Computed values

r²SCAN gives Y3AgSn3 (C2/m) an elastic constant C44 of 51.9 GPa, an elastic constant C55 of 29.8 GPa, an elastic constant C66 of 37.0 GPa, an elastic constant C15 of -1.6 GPa, an elastic constant C25 of 1.8 GPa and an elastic constant C35 of 0.6 GPa.

r2SCAN+rVV10 predicts that Ge3AsTe6 (P21/m) has an elastic constant C46 of 5.6 GPa.